Computed values

Task: estimate the r²SCAN result for an O atom (bonded to 2 Ga and 1 Zn; 3.08 Å from the defect) at interstitial H (charge -1; as a hydroxyl; nearest metals Ga at 2.3 Å, Ga at 2.4 Å, Ga at 2.6 Å, Ga at 2.7 Å and Zn at 3.1 Å) in amorphous oxide of Ga and Zn in the atomic ratio 5:1 (remark: such values missed their lab check; a learned potential made the glass; metals trap two of the electrons).
Answer: quadrupole coupling C_Q of ¹⁷O 5.22 MHz and field-gradient asymmetry η 0.88